Simulation summary

Calculations on RuCo4Ni in Amm2, no. 38 with SevenNet-l3i5 (machine-learned potential) (remark: without LO-TO splitting) yield an ω_max(Γ) of 301 1/cm. Calculations on Pd3Al in P6_3/mmc, no. 194 with HISS (remark: without LO-TO splitting) yield an ω_max(Γ) of 240 1/cm. Calculations on InAlPSb in P2_1/m, no. 11 with HSE (remark: without LO-TO splitting) yield an ω_max(Γ) of 403 1/cm. Calculations on In2Ga2S5Se in C2 with GGA-PBEsol (remark: without LO-TO splitting) yield an ω_max(Γ) of 342 1/cm.